First-principles data

Task: estimate the DFT-HSE06 result for W migration by the interstitial mechanism in wurtzite BeO (space group P63mc) (path: the lowest for long-range travel within one plane, charge +2) (remark: a rival form or path lies close; the supercell may bias an open shell's anisotropy; not checked against measurements).
Answer: dE_m/dε for in-plane biaxial strain, (001) plane (ε > 0 in tension) 93 meV/%, lower limit over orientations of the slope of hopping barrier versus tensile strain, uniaxial loading along [100] -15 meV/% and upper limit over orientations of the slope of hopping barrier versus tensile strain, uniaxial loading along [100] 100 meV/%

Q: What does DFT-PBEsol give for interstitial Pd diffusion in sinoite (disilicon dinitride oxide) (path: the lowest for long-range travel along one line, charge +1) (remark: a rival form or path lies close; the supercell may bias an open shell's anisotropy; not checked against measurements)?
A: The dE_m/dε for in-plane biaxial strain, (001) plane (ε > 0 in tension) is -85 meV/% and the strain derivative of the migration barrier for uniaxial stress along [100] (tensile strain positive) is -2 meV/%.